First-principles data

α-AlF₃, (112̄0) surface, ligand transfer F* + SiCl4 → Cl* + SiFCl3, which hands Cl to a top Al atom (originally bonded to 5 F), periodic surface cell, 1.39 nm² in area by HSE06-D3(BJ)//r2SCAN+rVV10 (remark: not checked against measurements) => pre-reaction adsorption energy, negative for a bound state -0.69 eV, energy change of reaction, separated reactants to products after desorption -0.25 eV, reaction energy from the separated reactants to the adsorbed products, before desorption -0.78 eV, reaction energy of the product desorption step 0.53 eV
gaseous Al2(C9H14N2)2(Me)2 (C9H14N2 has SMILES CC(C)(C)[N-]Cc1ccc[n-]1), derived from the crystal (space group P21/c, 4 formula units per primitive cell) by rev-vdW-DF2 => electric dipole moment 1.21 D, average Al–N bond length 1.944 Å, average Al–C bond length 1.961 Å
reaction Ru(C2H5)Cp(CO)2* → Ru(C2H5)(CO)2* + (Cp)* on Ru(0001) precovered with 7.5 CO per nm², slab area 1.59 × 10⁻¹⁴ cm² per cell by harmonic transition-state theory on RPBE//rev-vdW-DF2 (remark: DFT didn't follow the whole path; may be too fast, as any rise to the separated fragments isn't counted) => log10(reaction probability per collision from the gas) at 300 °C, site blocking by the layer ignored -40.8
complexation reaction [WO(OH)₃(H₂O)₂] + H₄SiO₄ ⇌ [WO(H₃SiO₄)(OH)₂(H₂O)₂] + H₂O in aqueous medium, ligand, in any protonation state: silicate by r2SCAN-D4/SMD//B3LYP-D4 with no outer waters (remark: not checked against measurements, and ωB97M-V/SMD's mean absolute error on binding constants is 9.3 log units) => log_10 K (25 °C) 1.7
Be-doped monoclinic ZrO₂ (P21/c) with Be on 3.12% of cation sites and charge-compensating vacancies on 1.56% of O sites, +2% biaxial strain relative to the polar phase's (001) plane, lowest-energy orientation for this phase, one Zr₃₁BeO₆₃ SQS cell by PBEsol (remark: not checked against measurements) => relative energy with respect to the ferroelectric Pca2_1 film -88.2 meV per formula unit
the reaction Hf(HBr)N* → HfN* + HBr* on Hf/N-terminated HfN(100) by RPBE//rev-vdW-DF2 (remark: freeing the products takes more than this barrier; a reactant or product has no intact minimum; further bonds break past the saddle) => activation barrier relative to the adsorbed reactant 0.18 eV
amorphous InZnO_x (In/Zn = 1/5), O atom (bonded to 4 Zn; 3.22 Å from the defect) at interstitial H (charge -1; as a hydroxyl; nearest metals Zn at 2.4 Å, Zn at 2.5 Å, Zn at 2.7 Å, Zn at 2.8 Å and In at 2.8 Å) by LAK on r2SCAN geometries (remark: such values missed their lab check; a learned potential made the glass; it may ionize in a larger cell; metals trap two of the electrons, and in HSE06 such forms are almost never as stable as charge +1; includes a lasting rearrangement of the glass) => ¹⁷O QCC (C_Q) 2.59 MHz
reaction H₂O* + Cl* → HCl* + OH* on Mo(321) precovered with 7.2 Cl per nm², slab area 1.11 × 10⁻¹⁴ cm² per cell by RPBE//rev-vdW-DF2 (remark: not checked against measurements) => ΔrE for separately adsorbed species 0.41 eV
Mg-doped monoclinic HfO₂ (P21/c) with Mg on 6.25% of cation sites and charge-compensating vacancies on 3.12% of O sites, -2% biaxial strain relative to the polar phase's (001) plane, lowest-energy orientation for this phase, one Hf₃₀Mg₂O₆₂ SQS cell by r2SCAN+rVV10 => cell volume normalised by the number of cation sites 33.22 Å³, average in-plane stress (positive = tensile, negative = compressive) -9.4 GPa
carbon on the oxygen site with added hydrogen near the interface of a-SiO₂ on a-InGaZnO₄, 2.2 Å from interface 2 on the amorphous InGaZnO₄ side by r2SCAN (remark: one site in one model; includes a wider rearrangement of the stack; an unsure charge correction; the passivant doesn't stay bonded at the defect; not checked against measurements) => hydrogen binding energy (positive when bound, relative to the free atom) for a charge-conserving reaction at q = +4 1.93 eV, binding energy Eb referenced to an isolated H atom, positive for a bound state, for the Fermi level at the valence band maximum of amorphous InGaZnO₄ 4.16 eV, energy gain on capture of a free H atom (positive if bound), Fermi level at the centre of the a-InGaZnO₄ gap 3.41 eV, detachment energy of hydrogen as a free atom when the Fermi level lies at the conduction band edge of amorphous InGaZnO₄ 2.65 eV
bond scission in SiIN(C(CH₃)(NCH(CH₃)₂))(CH(CH₃)₂)* giving iPr-amd* + SiI* on CoSi₂(110) with mixed Co/Si termination, iPr-amd: N,N'-diisopropylacetamidinate by r2SCAN+rVV10//rev-vdW-DF2 (remark: the same calculation in rev-vdW-DF2 missed its lab check; no saddle, as the path falls straight to the products) => peak energy of the proposed reaction pathway with respect to the adsorbed reactant 0.32 eV
α-quartz GeO₂ (P3₁21, trigonal), magnesium substituting for germanium, charge -1, spin 1/2, about C2 symmetry, nucleus: O with 2 Ge at 1.74 to 1.75 Å, 2.93 Å from the atom with the most spin, mean of 2 alike by HSE06 => ¹⁷O HFC principal value Aii (lowest in magnitude) 4.46 MHz, intermediate-magnitude principal value of the ¹⁷O hyperfine tensor 4.51 MHz, oxygen-17 hyperfine interaction tensor eigenvalue farthest from zero -5.78 MHz, core-polarization contribution to the ¹⁷O isotropic hyperfine coupling constant 2.78 MHz